Calculated properties

Formula; Case; Theory; Remark; Result
two-atom system of uncharged N and Ti in free space; lowest state found, E(AB) − E(A) − E(B); scalar-relativistic r2SCAN; "not checked against measurements; r2SCAN's free Ti atom has a configuration that isn't the lowest in CCSD(T)"; "energy relative to the separated atoms at R = 1.3 Å -2.330 eV; energy relative to the separated atoms at R = 1.4 Å -4.106 eV"
isolated system of two neutral zirconium atoms; lowest state found, E(AB) − E(A) − E(B); scalar-relativistic LDA; "not checked against measurements; the basis may hold a barely bound electron too tightly"; energy relative to the separated atoms at R = 0.35 Å 6572.8 eV